Simulation summary

Calculations on V substituting for Cd in rock-salt CdS (Fm-3m) (12.5% V) with TASK yield a total spin magnetic moment of the cell of 3 Bohr magnetons and a largest single-site spin moment (m_max) of 2.644 Bohr magnetons.

With DFT-PBEsol, we obtain for a sulfur-on-oxygen substitution in Y2BiO2 (I4/mmm) (1 of 10 replaced) an energy of substitution of 4.86 eV.

With PBEsol+D3, we obtain for the (11-20) facet of BaTlSb (P6_3mc) (9.7 Å slab) (remark: doubtful: it includes the strain energy of another functional's geometry) a surface formation energy of 0.58 J/m².

Calculations on a molybdenum-on-tantalum substitution (site 1 of 2) in TiTa2NbC4 (P4mm) (1 of 8 replaced) with DFT (LDA) yield an average DOS within approximately ±0.4 eV of the Fermi level of 0.326 states/eV per atom.

Calculations on the (100) facet of stannite CuZn2InS4 (I-42m) (13.6 Å slab) with HISS yield a computed E_gap of 2.81 eV.

Calculations on Be2Zn2Te3Se (Pm) with DFT-PBEsol yield an electron band mass of 0.34 m0.

Calculations on a neutral La vacancy in La2MnZnN (P4/mmm) (30-atom cell, from the pure elements) with DFT-HSE06 (remark: doubtful: it includes the strain energy of another functional's geometry) yield a formation energy E_f of 3.17 eV.

With N12, we obtain for the (100) surface of La2Rh2In3 (C2/m) (14.1 Å film) (remark: doubtful: it includes the strain energy of another functional's geometry) a surface formation energy of 1.07 J/m².

With HSE12, we obtain for Ti2RhC (R-3m) an average DOS within approximately ±0.2 eV of the Fermi level of 0.425 states/eV per atom and a mean carrier speed at the Fermi energy of 4.892 10⁵ m/s.

With evGW@r²SCAN, we obtain for a neutral cesium interstitial in CsScHgF6 (P312) (27 atoms/cell) a computed HOMO-LUMO energy gap ΔEHL of 3.836 eV.

Calculations on the (100) surface of MnAu2Ag (I-4m2) (8.0 Å film) with DFT-PBEsol yield a surface formation energy of 1.38 J/m².

With PET-OMat-S (machine-learned potential), we obtain for Fe2Co3Ga (P-3m1) (remark: without LO-TO splitting) a highest-frequency Γ mode without LO–TO splitting of 267 cm-1.

Calculations on the (110) facet of RuPtNi2Al2 (P4mm) (5.9 Å slab) with DFT (LDA) yield an average DOS within approximately ±0.2 eV of the Fermi level of 1.009 states/eV per atom.

With HSE12s, we obtain for a nickel-on-cobalt substitution in CoB (I4_1/amd) (1 of 16 replaced) an average DOS within approximately ±0.4 eV of the Fermi level of 0.222 states/eV per atom.

Calculations on the (100) facet of KCaBrI2 (P2_1/m) (17.5 Å slab) with DFT-PBEsol yield a computed E_gap of 3.84 eV.

With OFR2, we obtain for a neutral Sr vacancy in SrMgPt2Si2 (P-3m1) (54-atom cell, from the pure elements) (remark: doubtful: it includes the strain energy of another functional's geometry) a formation energy E_f of 3.84 eV.

Calculations on the (001) facet of WSTe (F-43m) (10.2 Å slab) with DFT-PBEsol yield an average DOS within approximately ±0.2 eV of the Fermi level of 0.601 states/eV per atom.

Calculations on Mn2Rh4AlSi (P4/mmm) with DFT-r2SCAN (remark: doubtful: it includes the strain energy of another functional's geometry) yield a MnRh2Al–MnRh2Si mixing energy (Fm-3m endmembers as reference) of -37.51 meV/atom.

With r²SCAN+rVV10, we obtain for the (110) surface of Ba2PoMnO6 (Fm-3m) (8.7 Å film) (remark: not the ground state; doubtful: it includes the strain energy of another functional's geometry) a surface formation energy of 1.45 J/m².

Calculations on Ge substituting for Si in Al2SiSe (I-42d) (1 in 8) with DFT-r2SCAN yield a lattice parameter a of 5.709 Å, a lattice parameter c of 11.52 Å, a mean dopant–neighbour distance over the 4 closest atoms of 2.427 Å and a change in cell volume per atom of 0.139 %.

As measured, NiWO4 (P2/c) has a formation enthalpy of -270.9 kcal/mol (298 K). Calculations on wolframite NiWO4 with SCAN+rVV10 (remark: not the ground state; doubtful: it includes the strain energy of another functional's geometry) yield a ΔHf of -2.07 eV atom⁻¹.

When InSbSe3 (α, orthorhombic) is measured, the density is 6.16 g/cm³. With HSE06+D3, we obtain for InSbSe3 (Cmc2_1) a lattice parameter a of 3.929 Å, a lattice parameter b of 19.98 Å, a lattice parameter c of 6.844 Å, a density of 5.855 g/cm3, an average nearest-neighbor distance of 2.708 Å and a mean interlayer spacing ⟨d⟩ of 9.987 Å.

Calculations on AgZn2AlSe4 (Fmm2) with DFT-HSE06 yield a computed E_gap of 2.18 eV.

Calculations on CdZn3S2Te2 (Cm) with DFT-PBEsol yield a lattice parameter a of 28.04 Å, a lattice parameter b of 4.100 Å and a lattice parameter c of 7.136 Å.